Calculated properties

formula  space group  method  result
RhOF3  P42/mnm  r2SCAN+rVV10  formation energy -1.27 eV/atom
I6 Pb2 Pt1  No. 14  DFT (r2SCAN)  ρ 6.70 g/cm³; energy relative to the most stable decomposition products 54 meV per atom; atomization energy per atom 2.62 eV/atom
α-AgVO3  -  r2SCAN+U  magnetic moment 0.00 μB per atom
Al1 F6 H6 Li1 O2  No. 164  G0W0 from r2SCAN  computed minimum direct band gap (G0W0+SOC) 12.41 eV; computed direct QP gap minus fundamental QP gap (G_0W_0, SOC included) 0.00 eV